Calculated properties

According to PBEsol ΔSCF on r²SCAN+rVV10 geometries, a surface Al atom (bonded to 3 O, and to F of the adsorbate; 0.5 Å above the adsorbate-free surface's top heavy atom; one of 2 alike) beside reacted SiF2 (split into Si (on O) and 2 × F (on Al)) on clean α-Al2O3(0001) (adsorbed at an areal density of 0.73/nm²) (remark: its lab check passed, but had no case like this; its calibration, in a metal, may not carry over; other products may be lower) has a core-level Al 2p3/2 binding energy (from the vacuum level of the adsorbate-free surface, calibrated to one measured line) of 78.18 eV.